First-principles data

Calculations on Fe₄Ni (I4/m) with r2SCAN+rVV10 yield a net magnetization of 2.39 μ_B/atom. Experimentally, Fe0.8Ni0.2 (alloy) has a saturation moment per atom of 2.22 μB.
With MACE-MPA-0+D3(BJ) (machine-learned potential), we obtain for Al₂Ga₂O₈Si (C2/m) (remark: without LO-TO splitting) a highest phonon wavenumber at q = 0 (without LO–TO splitting) of 846 cm^-1.
With LDA, we obtain for a (11-20)-oriented surface of ordered In₀.₂₅Al₀.₇₅P (P3m1) (9.9 Å thick) a calculated electronic band gap of 1.56 eV.
With PBE, we obtain for the point defect Te(Se) in rock salt SeY (Fm-3m) (1/16 substitution) a DOS within ~0.4 eV of E_F of 0.525 states/eV per atom.
With PBE+D3(BJ), we obtain for the neutral point defect v(Se) (site 2 of 7) in ordered WSe₁.₇₅Te₀.₂₅ (P3m1) (36-atom host supercell) a mean radial shift ⟨Δr⟩ of the defect's first neighbours (negative if inward) of -0.120 angstrom and a maximum atomic displacement in the host lattice of 0.138 angstrom.
Calculations on a (11-20) film of CdZn3S4 (about 8 Å thick (on the ordered crystal's own axes), with Te for the outermost S) with HSE06@PBE yield an E_vac − E_CBM of 3.48 eV.
Calculations on a (010)-oriented surface of ordered Ta₀.₄Nb₀.₆N (Amm2) (14.8 Å thick) with WC (remark: doubtful: it includes the strain energy of another functional's geometry) yield a γ_surf of 3.52 J/m².
Calculations on ordered Si₀.₅Ge₀.₅ (Cm) (biaxially strained by -1% in the (10-10) plane ({211} in cubic notation)) with PBE (remark: doubtful) yield a calculated largest energy gap near the Fermi level of 0.425 eV and a calculated HOMO-LUMO energy gap ΔE_HL of 0.425 eV. Measurements on Si0.5Ge0.5 (alloy, amorphous) find an optical gap of 1.43 eV (film, hydrogenated a-Si,Ge:H, about 50 at.% Ge, magnetron sputtered, Tauc plot).
Calculations on GeC3Si4O16 (C2) with r2SCAN yield an energy of mixing ΔE_mix (reference states: GeSiO₄ and CSiO₄, both in space group C2221) of 15.85 meV/atom.
With SCAN, we obtain for the neutral point defect Se(Hf) in HfMoSe₃Te (P3m1) (24-atom host supercell) a DOS within ~0.4 eV of E_F of 0.223 states/eV per atom.
Calculations on GaInO₃ (R-3) with r2SCAN yield a bulk elastic modulus of 202 GPa.
With LDA, we obtain for a 2D form of MoSSe (P6₃mc) (2-layer stack) a calculated E_g (direct) of 1.088 eV.
With PBEsol, we obtain for ordered Cd₀.₆Zn₀.₄S₀.₆Se₀.₄ (R3m) an electron effective mass of 0.10 m₀.
With PBE, we obtain for the (0001) surface of Nb3Te4 (P63/m) (7.3 Å film) an average distance from each atom to its closest neighbor of 2.713 angstrom, a film thickness (nucleus to nucleus) of 6.070 angstrom and a shortest interatomic contact of 2.631 angstrom.
Calculations on the point defect Sb(Sn) in 2H-S₂Sn (P-3m1) (-2.4% biaxial strain in the (0001) plane, 1/9 doping) with vdW-DF-C09 (remark: doubtful: it includes the strain energy of another functional's geometry) yield a substitution energy of 1.11 eV.
With PBE, we obtain for ordered TiSi₀.₇₅Ge₀.₂₅ (Cmmm) an enthalpy of formation of -0.50 eV/atom.